At the GGA-PBEsol level, Pt4In3Ge (I4/mmm) shows a volume of 17 Å3/atom. According to r²SCAN, FeRh2S4 (P-1) has a volume of 17 Å3/atom. According to PET-OMat-S (machine-learned potential), MoCoGaC (P6_3mc) has a volume of 12 Å3/atom. According to MACE-MPA-0 (machine-learned potential), Mn5V3 (Cmmm) has a volume of 12 Å3/atom.